First-principles data

ωB97X-D3(BJ) predicts that gaseous RuO(CO)3 has an electric dipole moment of 2.77 D.
rev-vdW-DF2 predicts that gaseous C12H24B3N3 (SMILES C1CCN2B(C1)N1CCCCB1N1CCCCB21) (from the crystal with space group C2/c, Z = 4 per primitive cell, ordered model of the disordered structure) has an electric dipole moment of 0.02 D, an average B–N bond length of 1.443 Å and an average B–C bond length of 1.589 Å.
ωB97X-D3(BJ) gives gaseous RuH(OSi(NH2)3)(chd)(CO)2 (chd: 1,3-cyclohexadiene) an electric dipole moment of 3.93 D.
rev-vdW-DF2 predicts that gaseous Co(tmeda)(C4H14NSi2)2 (C4H14NSi2 has SMILES C[SiH](C)[N-][SiH](C)C) (from the P21/c structure with 4 formula units per primitive unit cell) has an electric dipole moment of 6.09 D and an average Co–N bond length of 2.064 Å.
ωB97X-D3(BJ) gives gaseous Zn(C2H5)(OOH) an electric dipole moment of 1.97 D.
rev-vdW-DF2 gives gaseous Zr(C5Me5)2H2 (from the P21212 crystal, 8 f.u. per primitive cell) an electric dipole moment of 2.17 D and an average Zr–C bond length of 2.518 Å.
ωB97X-D3(BJ) gives gaseous Ti(SiF2CH3)Cl3 an electric dipole moment of 2.02 D.
ωB97X-D3(BJ) predicts that gaseous Ti(CH3S)Cl3 has an electric dipole moment of 2.43 D.
ωB97X-D3(BJ) predicts that gaseous W(NH2)Cl5 has an electric dipole moment of 3.70 D.
ωB97M-V without VV10//ωB97X-D3(BJ) gives gaseous S(OEt)2 (name: diethoxosulfur) an electric dipole moment of 1.45 D.
rev-vdW-DF2 gives gaseous Fe(C17H23)2 (C17H23 has SMILES Cc1ccc(C)[c-]2c(C(C)C)cc(C(C)C)c12) (from the P-1 structure with 4 formula units per primitive unit cell) an electric dipole moment of 0.70 D and an average Fe–C bond length of 2.075 Å.
ωB97X-V predicts that gaseous Re(C2H5)Cl4 has an electric dipole moment of 3.40 D.
ωB97X-D3(BJ) gives gaseous Co(CH3CH(CH3)O)(CO)3 an electric dipole moment of 1.75 D.
ωB97X-D3(BJ) gives gaseous Mg(CH3)Cp an electric dipole moment of 0.75 D.
ωB97X-D3(BJ) predicts that gaseous MoCp2ClI has an electric dipole moment of 7.77 D.
rev-vdW-DF2 gives gaseous Yb(C2H12B2N)2(thf)2 (C2H12B2N has SMILES [BH3-][N+]([BH3-])(C)C) (from the P21/c structure with 4 formula units per primitive unit cell) (remark: the crystal's bond lengths may be wrong, to judge by measurements) an electric dipole moment of 6.02 D, an average Yb–O bond length of 2.335 Å and an average Yb–B bond length of 2.737 Å.
ωB97X-D3(BJ) predicts that gaseous CH3SiH(CH3)SiF2CH3 has an electric dipole moment of 2.23 D.
ωB97X-D3(BJ) predicts that gaseous Ti(CH3)3F has an electric dipole moment of 1.58 D.
ωB97M-V without VV10//ωB97X-D3(BJ) gives gaseous RuH(hfac)(CO)2 (name: dicarbonyl(hexafluoroacetylacetonato)hydridoruthenium) an electric dipole moment of 0.65 D.
ωB97M-V without VV10//ωB97X-D3(BJ) gives gaseous Te(NEtMe)2 (name: bis(ethylmethylamido)tellurium) an electric dipole moment of 1.18 D.
ωB97X-D3(BJ) predicts that gaseous RuH(C2H5)CpBr(CO) (remark: a species has a lower, rearranged form) has an electric dipole moment of 5.81 D.
ωB97M-V without VV10//ωB97X-D3(BJ) predicts that gaseous SeH(NiPr2) (name: (diisopropylamido)hydridoselenium) has an electric dipole moment of 1.37 D.
ωB97X-D3(BJ) predicts that gaseous RhH2(GeH3)(CO)3 has an electric dipole moment of 2.08 D.
ωB97X-D3(BJ) predicts that gaseous Mo(N(CH3)2)F4 has an electric dipole moment of 4.20 D.